Relaxed structures from a DFT study of F on S's site in free-standing monolayer WS2 (2H) under 4% biaxial tension

They can include metastable forms and reference structures, such as a clean host or a free molecule. Learned potentials proposed many of the starting structures, and made any amorphous part.

A slab (FS71W36, charge +2, net moment 1 μB), relaxed in r2SCAN+rVV10:
108
Lattice="19.7807 0 0 -9.8903 17.1306 0 0 0 19" pbc="T T F"
S 0.003 1.903 7.982
S 3.294 1.932 7.97
S 6.587 1.909 7.99
S 9.889 1.906 7.986
S 13.194 1.91 7.983
S 16.49 1.935 7.963
S -1.672 4.741 7.966
S 1.673 4.739 7.968
S 4.948 4.759 7.993
S 8.24 4.759 7.988
S 11.538 4.76 7.985
S 14.832 4.761 7.99
S -3.3 7.605 7.987
S 0 7.595 7.982
S 3.299 7.604 7.987
S 6.594 7.611 7.987
S 9.889 7.613 7.986
S 13.185 7.613 7.987
S -4.949 10.467 7.989
S -1.651 10.462 7.987
S 1.649 10.461 7.985
S 4.948 10.466 7.985
S 8.244 10.468 7.986
S 11.537 10.468 7.988
S -6.602 13.325 7.99
S -3.304 13.325 7.988
S -0.002 13.323 7.986
S 3.302 13.325 7.982
S 6.603 13.325 7.984
S 9.892 13.319 7.991
S -8.268 16.167 7.97
S -4.96 16.186 7.985
S -1.654 16.182 7.987
S 1.652 16.182 7.982
S 4.961 16.187 7.977
S 8.273 16.168 7.965
W 3.266 0.017 9.493
W 6.584 0.005 9.507
W 9.891 0.002 9.505
W 13.197 0.006 9.499
W 16.517 0.019 9.485
W -1.649 2.856 9.47
W 1.652 2.856 9.473
W 4.939 2.858 9.516
W 8.24 2.857 9.509
W 11.542 2.857 9.505
W 14.842 2.858 9.509
W 0 5.672 9.489
W 3.296 5.702 9.514
W 6.595 5.711 9.512
W 9.89 5.71 9.507
W 13.184 5.711 9.509
W 16.483 5.703 9.512
W -1.65 8.553 9.505
W 1.649 8.553 9.504
W 4.946 8.561 9.507
W 8.242 8.564 9.507
W 11.537 8.564 9.507
W 14.834 8.561 9.508
W -3.3 11.418 9.508
W -0.001 11.415 9.504
W 3.299 11.419 9.503
W 6.597 11.421 9.506
W 9.889 11.417 9.511
W 13.183 11.421 9.51
W -4.956 14.28 9.508
W -1.653 14.277 9.506
W 1.653 14.277 9.502
W 4.956 14.28 9.499
W 8.249 14.279 9.511
W 11.533 14.278 9.515
W -9.889 17.129 9.472
F 0.004 1.904 10.704
S 3.26 1.911 11.019
S 6.589 1.903 11.032
S 9.892 1.903 11.026
S 13.194 1.902 11.025
S 16.522 1.91 11.013
S -1.636 4.721 11.015
S 1.635 4.721 11.017
S 4.946 4.759 11.037
S 8.244 4.758 11.031
S 11.537 4.757 11.028
S 14.834 4.758 11.032
S -3.295 7.607 11.029
S 0 7.582 11.016
S 3.294 7.609 11.029
S 6.594 7.615 11.03
S 9.889 7.613 11.027
S 13.185 7.613 11.03
S -4.947 10.466 11.029
S -1.648 10.46 11.025
S 1.648 10.461 11.023
S 4.945 10.469 11.025
S 8.24 10.467 11.029
S 11.538 10.466 11.031
S -6.598 13.327 11.032
S -3.303 13.327 11.026
S 0.001 13.323 11.022
S 3.304 13.328 11.02
S 6.596 13.329 11.026
S 9.888 13.322 11.035
S -8.267 16.208 11.018
S -4.971 16.193 11.02
S -1.653 16.181 11.025
S 1.657 16.181 11.02
S 4.973 16.194 11.01
S 8.267 16.209 11.014

A slab (FS71W36, charge +1), relaxed in r2SCAN+rVV10:
108
Lattice="19.7807 0 0 -9.8903 17.1306 0 0 0 19" pbc="T T F"
S 0.001 1.903 7.972
S 3.297 1.934 7.96
S 6.591 1.91 7.986
S 9.891 1.907 7.989
S 13.19 1.91 7.985
S 16.486 1.934 7.96
S -1.674 4.741 7.96
S 1.675 4.742 7.96
S 4.953 4.762 7.99
S 8.244 4.761 7.992
S 11.538 4.761 7.992
S 14.828 4.762 7.99
S -3.302 7.607 7.985
S 0 7.598 7.977
S 3.302 7.607 7.985
S 6.597 7.613 7.992
S 9.891 7.613 7.994
S 13.184 7.613 7.992
S -4.949 10.466 7.989
S -1.65 10.463 7.983
S 1.651 10.463 7.983
S 4.949 10.466 7.988
S 8.244 10.466 7.992
S 11.537 10.466 7.992
S -6.601 13.322 7.986
S -3.302 13.324 7.983
S 0 13.323 7.983
S 3.302 13.324 7.983
S 6.602 13.322 7.985
S 9.891 13.315 7.99
S -8.269 16.164 7.96
S -4.958 16.186 7.978
S -1.652 16.183 7.983
S 1.652 16.183 7.983
S 4.959 16.186 7.977
S 8.27 16.164 7.96
W 3.265 0.018 9.483
W 6.585 0.006 9.503
W 9.891 0.002 9.507
W 13.196 0.006 9.502
W 16.516 0.018 9.483
W -1.65 2.856 9.463
W 1.651 2.856 9.463
W 4.94 2.858 9.511
W 8.24 2.857 9.512
W 11.542 2.857 9.512
W 14.842 2.858 9.51
W 0 5.673 9.482
W 3.297 5.703 9.51
W 6.596 5.711 9.516
W 9.891 5.71 9.517
W 13.185 5.711 9.516
W 16.484 5.703 9.51
W -1.649 8.554 9.502
W 1.65 8.554 9.502
W 4.946 8.562 9.512
W 8.242 8.565 9.517
W 11.539 8.565 9.517
W 14.835 8.561 9.512
W -3.298 11.419 9.507
W 0 11.416 9.504
W 3.299 11.419 9.506
W 6.597 11.421 9.512
W 9.891 11.417 9.516
W 13.184 11.421 9.512
W -4.955 14.28 9.503
W -1.652 14.277 9.504
W 1.653 14.277 9.504
W 4.955 14.28 9.502
W 8.248 14.278 9.51
W 11.533 14.278 9.511
W -9.89 17.128 9.464
F 0 1.904 10.697
S 3.257 1.91 11.011
S 6.587 1.902 11.031
S 9.891 1.902 11.033
S 13.195 1.902 11.031
S 16.524 1.909 11.011
S -1.634 4.721 11.01
S 1.634 4.721 11.01
S 4.944 4.758 11.036
S 8.242 4.757 11.04
S 11.539 4.756 11.039
S 14.837 4.757 11.036
S -3.292 7.608 11.031
S 0 7.582 11.013
S 3.292 7.608 11.031
S 6.592 7.614 11.039
S 9.891 7.613 11.04
S 13.189 7.614 11.039
S -4.944 10.469 11.033
S -1.647 10.461 11.026
S 1.647 10.461 11.025
S 4.944 10.469 11.032
S 8.241 10.469 11.039
S 11.54 10.469 11.039
S -6.596 13.33 11.031
S -3.302 13.328 11.026
S 0.001 13.323 11.024
S 3.303 13.328 11.025
S 6.596 13.33 11.031
S 9.891 13.325 11.036
S -8.267 16.21 11.011
S -4.972 16.194 11.014
S -1.655 16.181 11.026
S 1.656 16.181 11.026
S 4.973 16.194 11.013
S 8.268 16.21 11.011

A slab (FS71W36, net moment 1 μB), relaxed in r2SCAN+rVV10:
108
Lattice="19.7807 0 0 -9.8903 17.1306 0 0 0 19" pbc="T T F"
S 3.373 1.878 7.928
S 1.665 4.835 7.928
S 6.621 1.897 7.989
S 9.898 1.901 8.004
S 13.186 1.905 8.006
S 16.484 1.922 8.004
S -1.671 4.714 8.025
S 4.968 4.771 7.981
S 8.257 4.762 8.001
S 11.547 4.762 8.014
S 14.838 4.761 8.027
S -3.298 7.597 8.03
S -0.011 7.607 8.012
S 3.305 7.64 7.988
S 6.605 7.624 8.001
S 9.9 7.619 8.015
S 13.191 7.614 8.026
S -4.95 10.466 8.029
S -1.657 10.462 8.019
S 1.642 10.469 8.005
S 4.948 10.475 8.004
S 8.249 10.473 8.014
S 11.541 10.472 8.026
S -6.608 13.33 8.031
S -3.306 13.319 8.019
S -0.008 13.319 8.01
S 3.292 13.321 8.002
S 6.594 13.321 8.006
S 9.894 13.324 8.027
S -8.291 16.181 8.026
S -4.956 16.172 8.012
S -1.651 16.173 8.006
S 1.644 16.175 8.002
S 4.942 16.177 7.997
S 8.258 16.169 8.004
S 0.025 1.917 8.072
W 1.779 2.929 9.377
W 3.278 0.013 9.52
W 6.594 0.003 9.524
W 16.484 0 9.517
W 14.827 2.849 9.538
W 18.108 2.819 9.547
W 4.969 2.853 9.494
W 8.25 2.855 9.522
W 11.54 2.853 9.531
W 0.002 5.687 9.52
W 3.308 5.731 9.494
W 6.605 5.716 9.515
W 9.895 5.711 9.533
W 13.188 5.709 9.546
W -1.649 8.558 9.542
W 1.651 8.563 9.523
W 4.95 8.571 9.522
W 8.246 8.569 9.533
W 11.541 8.566 9.545
W -3.299 11.419 9.545
W -0.003 11.416 9.533
W 3.294 11.42 9.526
W 6.593 11.421 9.531
W 9.89 11.421 9.546
W -4.952 14.278 9.542
W -1.653 14.274 9.534
W 1.645 14.273 9.526
W 4.942 14.273 9.523
W 8.233 14.27 9.538
W -0.001 17.128 9.526
W 3.293 17.128 9.523
W 9.847 17.127 9.547
W 16.49 5.692 9.557
W 14.837 8.559 9.551
W -6.598 11.424 9.551
W 11.526 14.29 9.557
F -0.385 1.681 10.851
S 3.275 1.934 10.999
S 6.595 1.908 11.04
S 9.89 1.9 11.049
S 1.664 4.724 10.999
S 4.949 4.76 11.019
S 8.242 4.758 11.046
S 0.009 7.593 11.045
S 3.302 7.612 11.039
S 6.594 7.613 11.046
S 1.649 10.463 11.05
S 4.942 10.469 11.049
S 3.294 13.323 11.047
S -4.958 16.196 11.046
S -1.652 16.182 11.05
S 1.647 16.176 11.047
S 4.944 16.178 11.041
S 13.179 1.894 11.053
S 16.464 1.887 11.057
S -1.62 4.713 11.063
S 14.832 4.748 11.07
S 11.536 4.753 11.059
S -3.29 7.603 11.071
S 9.889 7.612 11.059
S 13.187 7.611 11.07
S -4.945 10.468 11.07
S -1.645 10.464 11.062
S 8.236 10.468 11.06
S 11.536 10.469 11.071
S -6.599 13.334 11.072
S -3.299 13.328 11.063
S -0.001 13.323 11.052
S 6.581 13.32 11.053
S 9.88 13.325 11.07
S -8.266 16.226 11.063
S 8.218 16.169 11.057

A slab (FS71W36, net moment 1 μB), relaxed in r2SCAN+rVV10:
108
Lattice="19.7807 0 0 -9.8903 17.1306 0 0 0 19" pbc="T T F"
S -0.001 1.904 7.976
S 3.302 1.931 7.959
S 6.594 1.908 7.986
S 9.889 1.906 7.991
S 13.185 1.909 7.987
S 16.47 1.923 7.958
S 1.673 4.747 7.963
S -1.672 4.76 7.958
S 4.954 4.761 7.994
S 8.243 4.762 7.997
S 11.534 4.761 7.996
S 14.825 4.764 7.99
S -3.303 7.611 7.988
S 0.001 7.605 7.979
S 3.302 7.607 7.992
S 6.597 7.613 7.998
S 9.889 7.614 7.999
S 13.182 7.616 7.996
S -4.949 10.468 7.991
S -1.649 10.467 7.986
S 1.651 10.465 7.987
S 4.95 10.466 7.995
S 8.244 10.466 7.998
S 11.536 10.466 7.997
S -6.598 13.321 7.986
S -3.3 13.324 7.984
S 0.001 13.323 7.985
S 3.301 13.323 7.987
S 6.601 13.322 7.992
S 9.892 13.315 7.995
S -8.264 16.161 7.959
S -4.954 16.184 7.978
S -1.65 16.181 7.984
S 1.649 16.18 7.986
S 4.953 16.181 7.979
S 8.265 16.163 7.963
W 18.113 2.866 9.443
W 3.268 0.016 9.481
W 6.588 0.005 9.502
W 9.889 0 9.507
W 13.193 0.003 9.502
W 16.51 0.009 9.484
W 1.663 2.857 9.461
W 4.945 2.854 9.509
W 8.24 2.855 9.513
W 11.537 2.856 9.513
W 14.837 2.858 9.507
W 0.005 5.684 9.484
W 3.297 5.699 9.513
W 6.596 5.711 9.519
W 9.889 5.711 9.52
W 13.183 5.712 9.515
W 16.482 5.706 9.507
W -1.648 8.559 9.502
W 1.646 8.558 9.504
W 4.947 8.562 9.516
W 8.242 8.565 9.521
W 11.537 8.566 9.52
W 14.833 8.566 9.513
W -6.595 11.422 9.513
W -3.298 11.421 9.507
W 0.001 11.418 9.505
W 3.298 11.42 9.51
W 6.598 11.421 9.516
W 9.891 11.418 9.519
W -8.242 14.277 9.509
W -4.952 14.277 9.502
W -1.651 14.277 9.504
W 1.651 14.276 9.505
W 4.95 14.28 9.504
W 8.251 14.281 9.513
W 9.895 17.116 9.462
F 0.035 1.882 10.687
S 3.263 1.906 11.008
S 6.589 1.899 11.03
S 9.89 1.9 11.032
S 13.192 1.902 11.027
S 16.522 1.911 10.998
S -1.636 4.722 10.998
S 1.633 4.722 11.01
S 4.945 4.752 11.034
S 8.242 4.756 11.039
S 11.538 4.756 11.038
S 14.838 4.756 11.03
S -3.294 7.609 11.027
S 0 7.588 11.013
S 3.291 7.607 11.029
S 6.592 7.613 11.041
S 9.891 7.613 11.042
S 13.189 7.615 11.038
S -4.943 10.471 11.032
S -1.647 10.464 11.024
S 1.647 10.463 11.026
S 4.945 10.469 11.034
S 8.241 10.47 11.041
S 11.541 10.47 11.039
S -6.592 13.33 11.03
S -3.301 13.328 11.024
S 0 13.324 11.024
S 3.3 13.328 11.026
S 6.596 13.332 11.03
S 9.895 13.327 11.034
S -8.261 16.207 11.009
S -4.969 16.192 11.009
S -1.655 16.18 11.024
S 1.653 16.18 11.024
S 4.968 16.192 11.013
S 8.266 16.21 11.011

A slab (FS71W36, charge +1), relaxed in HSE06:
108
Lattice="19.7116 0 0 -9.8558 17.0708 0 0 0 19" pbc="T T F"
S 0 1.896 7.979
S 3.283 1.928 7.966
S 6.569 1.904 7.988
S 9.856 1.901 7.991
S 13.144 1.904 7.989
S 16.428 1.929 7.966
S -1.67 4.724 7.966
S 1.669 4.723 7.966
S 4.935 4.746 7.993
S 8.215 4.745 7.995
S 11.497 4.745 7.995
S 14.777 4.746 7.994
S -3.291 7.581 7.988
S 0 7.571 7.981
S 3.291 7.581 7.988
S 6.574 7.586 7.995
S 9.856 7.587 7.998
S 13.137 7.586 7.995
S -4.932 10.429 7.991
S -1.644 10.427 7.984
S 1.645 10.427 7.985
S 4.932 10.43 7.991
S 8.215 10.429 7.995
S 11.496 10.429 7.995
S -6.578 13.275 7.988
S -3.29 13.278 7.984
S 0 13.277 7.984
S 3.291 13.278 7.985
S 6.578 13.276 7.988
S 9.856 13.269 7.993
S -8.242 16.108 7.966
S -4.941 16.13 7.98
S -1.645 16.126 7.984
S 1.647 16.127 7.985
S 4.942 16.13 7.981
S 8.242 16.108 7.966
W 3.255 0.017 9.483
W 6.563 0.006 9.5
W 9.856 0.002 9.503
W 13.15 0.006 9.501
W 16.458 0.018 9.485
W 1.647 2.847 9.468
W 4.923 2.848 9.508
W 8.211 2.847 9.51
W 11.501 2.847 9.51
W 14.789 2.848 9.51
W 18.065 2.847 9.467
W 0 5.654 9.484
W 3.286 5.684 9.509
W 6.573 5.691 9.514
W 9.856 5.69 9.515
W 13.139 5.692 9.515
W 16.426 5.685 9.509
W -1.644 8.525 9.5
W 1.644 8.525 9.5
W 4.929 8.532 9.51
W 8.213 8.535 9.515
W 11.498 8.535 9.515
W 14.783 8.532 9.51
W -3.287 11.379 9.503
W 0 11.376 9.5
W 3.287 11.379 9.504
W 6.574 11.381 9.51
W 9.856 11.378 9.514
W 13.138 11.381 9.51
W -4.937 14.23 9.5
W -1.646 14.227 9.5
W 1.647 14.227 9.5
W 4.937 14.23 9.501
W 8.219 14.228 9.509
W 11.494 14.228 9.508
W 9.856 17.066 9.468
F 0.002 1.895 10.696
S 3.253 1.903 11.007
S 6.565 1.895 11.024
S 9.856 1.895 11.025
S 13.147 1.895 11.025
S 16.46 1.903 11.008
S -1.632 4.71 11.007
S 1.632 4.709 11.008
S 4.927 4.741 11.03
S 8.213 4.74 11.033
S 11.498 4.74 11.033
S 14.784 4.742 11.03
S -3.281 7.583 11.025
S 0 7.558 11.008
S 3.281 7.582 11.025
S 6.569 7.588 11.033
S 9.856 7.587 11.034
S 13.142 7.588 11.033
S -4.926 10.433 11.025
S -1.641 10.426 11.018
S 1.641 10.425 11.018
S 4.926 10.433 11.025
S 8.212 10.433 11.033
S 11.5 10.433 11.033
S -6.572 13.283 11.024
S -3.29 13.282 11.018
S 0 13.277 11.016
S 3.29 13.281 11.018
S 6.572 13.283 11.025
S 9.856 13.278 11.03
S -8.234 16.148 11.007
S -4.952 16.136 11.007
S -1.649 16.124 11.018
S 1.649 16.124 11.018
S 4.953 16.137 11.008
S 8.236 16.148 11.008

A slab (FS71W36, net moment 1 μB), relaxed in HSE06:
108
Lattice="19.7116 0 0 -9.8558 17.0708 0 0 0 19" pbc="T T F"
S 16.346 1.869 7.931
S -1.659 4.825 7.931
S 3.283 1.919 8.011
S 6.57 1.9 8.011
S 9.845 1.896 8.009
S 13.11 1.89 7.992
S 1.665 4.699 8.032
S 4.924 4.747 8.032
S 8.203 4.747 8.02
S 11.48 4.747 8.005
S 14.758 4.757 7.984
S -3.296 7.617 7.992
S 0.01 7.583 8.018
S 3.285 7.574 8.037
S 6.564 7.589 8.033
S 9.844 7.594 8.022
S 13.127 7.6 8.005
S -4.933 10.442 8.009
S -1.638 10.435 8.011
S 1.649 10.428 8.026
S 4.93 10.431 8.036
S 8.208 10.436 8.033
S 11.489 10.438 8.02
S -6.574 13.276 8.011
S -3.283 13.277 8.008
S 0.005 13.274 8.016
S 3.292 13.274 8.026
S 6.582 13.284 8.037
S 9.85 13.278 8.033
S -8.234 16.114 8.011
S -4.928 16.122 8.003
S -1.641 16.12 8.008
S 1.643 16.117 8.011
S 4.937 16.116 8.018
S 8.261 16.124 8.032
S -0.024 1.911 8.073
W 17.936 2.922 9.373
W 3.282 0.002 9.518
W 6.572 0 9.523
W 9.854 -0.001 9.527
W 13.138 0.004 9.523
W 16.443 0.012 9.522
W 1.665 2.812 9.55
W 4.935 2.841 9.539
W 8.21 2.845 9.531
W 11.488 2.847 9.521
W 14.756 2.844 9.491
W -3.299 5.715 9.491
W -0.002 5.669 9.522
W 6.568 5.691 9.547
W 9.849 5.693 9.534
W 13.127 5.698 9.514
W -4.935 8.544 9.521
W -1.648 8.536 9.523
W 1.642 8.531 9.544
W 8.208 8.538 9.548
W 11.493 8.54 9.534
W -6.572 11.384 9.532
W -3.285 11.382 9.527
W 0.001 11.378 9.535
W 3.285 11.381 9.547
W 9.854 11.382 9.548
W -8.207 14.222 9.539
W -4.927 14.225 9.523
W -1.642 14.225 9.527
W 1.645 14.226 9.535
W 4.932 14.229 9.544
W -9.816 17.068 9.55
W 3.278 5.675 9.558
W 4.924 8.531 9.553
W 6.572 11.385 9.553
W 8.222 14.239 9.558
F 0.385 1.674 10.85
S 6.577 1.889 11.049
S 9.854 1.895 11.044
S 13.137 1.904 11.034
S 16.441 1.931 10.993
S -1.665 4.712 10.993
S 11.497 4.743 11.041
S 14.778 4.745 11.011
S -3.294 7.587 11.034
S -0.011 7.569 11.042
S 13.139 7.587 11.041
S -4.928 10.434 11.044
S -1.646 10.428 11.046
S -6.56 13.276 11.049
S -3.285 13.279 11.043
S -0.002 13.278 11.049
S -4.93 16.123 11.037
S -1.644 16.122 11.043
S 1.644 16.127 11.046
S 4.938 16.141 11.042
S 3.306 1.882 11.053
S 1.616 4.703 11.059
S 4.93 4.733 11.066
S 8.214 4.738 11.056
S 3.277 7.58 11.069
S 6.569 7.586 11.068
S 9.856 7.587 11.056
S 1.637 10.43 11.06
S 4.926 10.433 11.068
S 8.214 10.434 11.068
S 11.502 10.433 11.056
S 3.284 13.283 11.06
S 6.573 13.288 11.069
S 9.864 13.28 11.066
S -8.19 16.112 11.053
S 8.233 16.165 11.059

A slab (FS71W36, charge -1), relaxed in r2SCAN+rVV10:
108
Lattice="19.7807 0 0 -9.8903 17.1306 0 0 0 19" pbc="T T F"
S 3.383 1.879 7.92
S 1.669 4.838 7.923
S 6.625 1.898 7.986
S 9.898 1.901 8.006
S 13.183 1.902 8.01
S 16.479 1.914 8.015
S -1.667 4.707 8.04
S 4.973 4.775 7.978
S 8.263 4.764 8.002
S 11.551 4.763 8.022
S 14.841 4.758 8.037
S -3.297 7.591 8.043
S -0.01 7.613 8.006
S 3.307 7.64 7.987
S 6.609 7.63 8.003
S 9.904 7.622 8.023
S 13.194 7.614 8.038
S -4.951 10.465 8.04
S -1.658 10.46 8.026
S 1.641 10.471 8.007
S 4.947 10.475 8.007
S 8.252 10.478 8.023
S 11.542 10.476 8.039
S -6.614 13.335 8.044
S -3.307 13.317 8.026
S -0.009 13.317 8.011
S 3.289 13.32 8.006
S 6.591 13.321 8.012
S 9.893 13.33 8.038
S -8.295 16.191 8.042
S -4.946 16.168 8.004
S -1.647 16.169 8.006
S 1.642 16.173 8.005
S 4.937 16.173 8.003
S 8.25 16.171 8.016
S 0.01 1.911 8.078
W 1.772 2.918 9.333
W 3.304 0.024 9.51
W 6.597 -0.001 9.519
W 4.969 2.85 9.486
W 14.819 2.847 9.545
W 8.252 2.857 9.521
W 11.538 2.851 9.534
W 0.019 5.697 9.512
W 3.303 5.731 9.486
W 6.608 5.718 9.509
W 9.898 5.712 9.537
W -1.643 8.555 9.545
W 1.65 8.565 9.52
W 4.951 8.572 9.522
W 8.248 8.571 9.538
W -0.003 11.416 9.535
W 3.293 11.418 9.528
W 6.589 11.421 9.535
W -4.949 14.284 9.544
W -1.651 14.273 9.535
W 1.642 14.27 9.528
W 4.936 14.27 9.528
W 8.227 14.266 9.547
W -0.002 17.127 9.527
W 3.288 17.125 9.527
W 6.583 17.124 9.526
W 19.718 -0.001 9.569
W 18.096 2.806 9.567
W 13.192 5.706 9.555
W 16.492 5.683 9.569
W -4.941 8.558 9.561
W 11.543 8.568 9.555
W -6.597 11.428 9.561
W -3.298 11.418 9.552
W 9.889 11.428 9.556
W 11.52 14.299 9.57
F -0.464 1.643 10.904
S 3.256 1.945 10.978
S 6.594 1.908 11.034
S 9.887 1.899 11.049
S 1.663 4.693 10.976
S 4.945 4.758 11.007
S 8.24 4.759 11.044
S 0.015 7.592 11.043
S 3.301 7.608 11.036
S 6.594 7.611 11.045
S 1.649 10.461 11.049
S 3.289 13.32 11.049
S -4.952 16.201 11.042
S -1.653 16.181 11.048
S 1.642 16.173 11.048
S 4.934 16.172 11.048
S 13.171 1.889 11.058
S 16.444 1.881 11.068
S -1.601 4.716 11.068
S 14.832 4.743 11.079
S 11.536 4.752 11.063
S -3.283 7.599 11.077
S 9.889 7.613 11.064
S 13.189 7.61 11.078
S -4.944 10.469 11.078
S -1.643 10.463 11.065
S 4.939 10.466 11.05
S 8.235 10.47 11.064
S 11.537 10.473 11.078
S -6.599 13.344 11.077
S -3.298 13.329 11.064
S -0.002 13.321 11.054
S 6.573 13.317 11.059
S 9.876 13.331 11.08
S -8.252 16.245 11.066
S 8.203 16.158 11.069

A slab (FS71W36, charge -1, net moment 2 μB), relaxed in r2SCAN+rVV10:
108
Lattice="19.7807 0 0 -9.8903 17.1306 0 0 0 19" pbc="T T F"
S 3.376 1.876 7.928
S 1.665 4.84 7.928
S 6.623 1.896 7.99
S 9.898 1.902 8.007
S 13.185 1.905 8.01
S 16.479 1.919 8.008
S -1.671 4.717 8.028
S 4.968 4.771 7.984
S 8.257 4.763 8.004
S 11.547 4.763 8.019
S 14.838 4.763 8.031
S -3.298 7.599 8.035
S -0.011 7.61 8.015
S 3.305 7.642 7.99
S 6.605 7.624 8.004
S 9.901 7.619 8.02
S 13.192 7.615 8.032
S -4.949 10.467 8.035
S -1.657 10.464 8.024
S 1.642 10.47 8.009
S 4.948 10.476 8.007
S 8.25 10.473 8.019
S 11.543 10.471 8.032
S -6.607 13.33 8.036
S -3.306 13.319 8.024
S -0.008 13.319 8.013
S 3.29 13.321 8.006
S 6.594 13.32 8.011
S 9.895 13.323 8.032
S -8.289 16.179 8.029
S -4.954 16.171 8.016
S -1.651 16.172 8.009
S 1.643 16.174 8.006
S 4.94 16.175 8
S 8.253 16.166 8.008
S 0.033 1.922 8.081
W 1.795 2.939 9.38
W 3.281 0.015 9.52
W 6.595 0.003 9.524
W 18.104 2.821 9.543
W 4.971 2.852 9.493
W 8.25 2.855 9.522
W 11.538 2.854 9.532
W 14.827 2.85 9.54
W 0.006 5.689 9.52
W 3.307 5.733 9.493
W 6.604 5.716 9.515
W 9.895 5.712 9.534
W 13.188 5.709 9.548
W -1.649 8.559 9.544
W 1.652 8.565 9.523
W 4.949 8.571 9.522
W 8.246 8.568 9.535
W 11.541 8.566 9.549
W -3.299 11.419 9.548
W -0.003 11.417 9.535
W 3.294 11.42 9.527
W 6.593 11.42 9.532
W 9.89 11.421 9.549
W -4.95 14.277 9.544
W -1.652 14.274 9.535
W 1.644 14.273 9.527
W 4.939 14.273 9.524
W 8.234 14.27 9.54
W -0.002 17.128 9.527
W 3.292 17.126 9.524
W 6.589 17.128 9.517
W 9.847 17.122 9.544
W 16.49 5.694 9.558
W -4.943 8.561 9.554
W -6.596 11.424 9.555
W 11.528 14.289 9.558
F -0.38 1.684 10.84
S 3.28 1.933 11
S 6.596 1.908 11.037
S 9.889 1.901 11.047
S 1.666 4.729 11
S 4.949 4.76 11.015
S 8.24 4.759 11.044
S 0.01 7.594 11.043
S 3.302 7.613 11.037
S 6.593 7.611 11.044
S 1.649 10.463 11.048
S 4.942 10.468 11.047
S 3.293 13.323 11.045
S -4.956 16.197 11.044
S -1.653 16.182 11.049
S 1.645 16.175 11.045
S 4.943 16.177 11.039
S 13.177 1.894 11.051
S 16.463 1.887 11.053
S -1.619 4.714 11.058
S 14.833 4.749 11.068
S 11.535 4.753 11.058
S -3.289 7.603 11.071
S 9.888 7.612 11.06
S 13.187 7.611 11.071
S -4.944 10.469 11.072
S -1.645 10.465 11.063
S 8.236 10.468 11.059
S 11.537 10.469 11.071
S -6.598 13.335 11.072
S -3.298 13.328 11.063
S 0 13.323 11.052
S 6.58 13.32 11.051
S 9.882 13.326 11.069
S -8.266 16.227 11.058
S 8.217 16.168 11.054

A slab (FS71W36, charge -1), relaxed in r2SCAN+rVV10:
108
Lattice="19.7807 0 0 -9.8903 17.1306 0 0 0 19" pbc="T T F"
S 16.403 1.878 7.925
S -1.674 4.844 7.92
S 3.294 1.911 8.017
S 6.593 1.899 8.013
S 9.88 1.898 8.008
S 13.156 1.895 7.988
S 1.659 4.703 8.043
S 4.933 4.753 8.039
S 8.225 4.758 8.024
S 11.513 4.759 8.004
S 14.804 4.77 7.979
S -3.312 7.64 7.987
S 0.006 7.617 8.004
S 3.293 7.586 8.045
S 6.581 7.609 8.04
S 9.872 7.617 8.024
S 13.168 7.625 8.003
S -4.951 10.473 8.006
S -1.644 10.472 8.007
S 1.655 10.46 8.027
S 4.947 10.461 8.042
S 8.234 10.47 8.039
S 11.525 10.473 8.022
S -6.595 13.317 8.011
S -3.293 13.318 8.006
S 0.007 13.316 8.013
S 3.305 13.316 8.028
S 6.608 13.33 8.045
S 9.883 13.324 8.038
S -8.253 16.165 8.015
S -4.941 16.17 8.004
S -1.645 16.171 8.007
S 1.646 16.168 8.009
S 4.948 16.167 8.008
S 8.29 16.182 8.04
S -0.017 1.903 8.079
W 18.015 2.932 9.333
W 13.183 -0.002 9.522
W 16.484 0.018 9.514
W 4.956 2.843 9.547
W 8.239 2.847 9.536
W 14.812 2.846 9.487
W 11.527 2.853 9.524
W -3.308 5.73 9.487
W -0.03 5.703 9.509
W 9.878 5.708 9.539
W 13.169 5.715 9.51
W -1.653 8.566 9.519
W 1.639 8.554 9.545
W 11.529 8.567 9.538
W 14.825 8.57 9.522
W -3.297 11.417 9.527
W -0.001 11.416 9.536
W 13.186 11.418 9.534
W -8.231 14.261 9.545
W -4.941 14.267 9.528
W -1.645 14.269 9.529
W 1.65 14.271 9.537
W 4.947 14.282 9.547
W -6.587 17.121 9.527
W -3.292 17.122 9.529
W 0 17.124 9.529
W 1.674 2.797 9.57
W 3.282 5.678 9.571
W 6.583 5.701 9.557
W 4.936 8.554 9.562
W 8.233 8.564 9.556
W 3.296 11.417 9.554
W 6.593 11.423 9.562
W 9.887 11.422 9.556
W 8.257 14.292 9.57
W -9.835 17.116 9.567
F 0.45 1.625 10.901
S 13.187 1.906 11.037
S 16.533 1.946 10.975
S -1.668 4.702 10.978
S 11.537 4.756 11.045
S 14.832 4.754 11.008
S -3.305 7.609 11.034
S -0.02 7.594 11.043
S 13.183 7.607 11.045
S -4.943 10.464 11.049
S -1.653 10.461 11.049
S -3.293 13.318 11.049
S -4.939 16.169 11.048
S -1.645 16.171 11.05
S 4.953 16.2 11.045
S 3.328 1.876 11.069
S 6.604 1.885 11.06
S 9.891 1.895 11.051
S 1.59 4.713 11.065
S 4.942 4.739 11.08
S 8.241 4.747 11.065
S 3.278 7.595 11.077
S 6.587 7.606 11.079
S 9.888 7.608 11.065
S 1.64 10.462 11.065
S 4.94 10.465 11.079
S 8.24 10.468 11.079
S 11.542 10.465 11.064
S -6.578 13.313 11.058
S -0.001 13.32 11.055
S 3.296 13.328 11.066
S 6.595 13.338 11.079
S 9.901 13.324 11.079
S -8.207 16.151 11.068
S 1.651 16.18 11.05
S 8.251 16.235 11.07
